## unsupported 8-cation-layer slab model of the (0001) surface of α-Al2O3 (corundum, R-3c), ε_∥ = -2% (biaxial), both faces clean, (hkl) in the 4.8 × 4.8 × 13.0 Å setting
r²SCAN+rVV10 results
remark: not checked against measurements; the k-mesh can miss a band edge
two-surface average ionization energy (IE): 6.19 eV
electron affinity referenced to the mean vacuum level of the two surfaces: 1.19 eV
computed bandgap (counting any surface states): 5.00 eV

## dissociative electron attachment to gas-phase RhH(PF3)4 producing RhH(PF3)3⁻ and PF3
B2GP-PLYP-D3(BJ)//ωB97X-D3(BJ) results
remark: not checked against measurements
0 K thermochemical limit for the reaction: -0.53 eV